monoclinic RbVS2 (C2/c)
functional: r²SCAN+rVV10
magnetization M: 0.00 μB per atom

monoclinic V2O3F (Pc)
functional: r²SCAN+U
maximum local moment m_max: 1.45 Bohr magnetons
saturation magnetization: 0.61 T
energy change from FM to the most stable non-FM ordering: 9.5 meV per magnetic atom

monoclinic MgNiO2(OH)2 (Pm), spin-restricted
functional: r²SCAN
shear modulus: 100 GPa
E: 245 GPa

hexagonal BaBeGe (P6_3/mmc)
functional: r²SCAN
crystallographic density Dx: 4.86 g cm⁻³
E_hull (compound itself excluded from the hull): 123 meV/atom
cohesive energy Ec: 3.59 eV per atom
N(EF): 0.31 per eV per atom

cubic LiSc2Al (Fm-3m)
functional: PBE
magnetization M: 0.00 μB per atom

monoclinic In2Hf3O9 (C2)
functional: r²SCAN+U
formation enthalpy: -3.11 eV per atom

tetragonal Ni8P (I4/mmm)
functional: PBE
maximum local moment m_max: 0.39 Bohr magnetons
saturation magnetization: 0.32 T
Fermi-level spin polarization magnitude: 49 %
energy change from FM to the most stable non-FM ordering: 9 meV per magnetic atom

LiMnI3 (P6322)
functional: r²SCAN+U+rVV10
magnetization M: 0.00 μB per atom